Computed values

crystal & symmetry & functional & remark & ΔH_f [eV per atom] \\
\hline
tetragonal Mg4ZrTaFe2Rh8 & I4/mmm, no. 139 & OFR2 & doubtful: it includes the strain energy of another functional's geometry & -0.50 \\
monoclinic ordered MoTe1.75Se0.25 & Cm, no. 8 & LDA & doubtful: it includes the strain energy of another functional's geometry & -0.34 \\
cubic Co3Si & Pm-3m, no. 221 & SCAN & - & -0.23 \\
rhombohedral ordered Rb0.8Na0.2H & R-3m, no. 166 & vdW-DF2 & doubtful: it includes the strain energy of another functional's geometry & -0.29 \\
rhombohedral BaPbSeTe & R3m, no. 160 & HSE & - & -1.33 \\
KU2S6 & Immm & MS-B86bl & doubtful: it includes the strain energy of another functional's geometry & -1.02 \\
BaAg2AlSe4 & I-42m & LDA & doubtful: it includes the strain energy of another functional's geometry & -0.80 \\
MgLaPd4In2 & R-3m & MACE-MPA-0 (machine-learned potential) & - & -0.70 \\
tetragonal GaAl4As4Sb & I-4m2, no. 119 & GGA-PBEsol & - & -0.32 \\
triclinic Fe9O10 & P-1, no. 2 & HSE & not the ground state; doubtful: it includes the strain energy of another functional's geometry & -1.52 \\
monoclinic MgGeIn2Sb2O8 & Cm, no. 8 & r²SCAN & - & -1.62 \\
trigonal In2GaAlSb4 & P3m1, no. 156 & PBEsol+D3(BJ) & doubtful: it includes the strain energy of another functional's geometry & 0.01 \\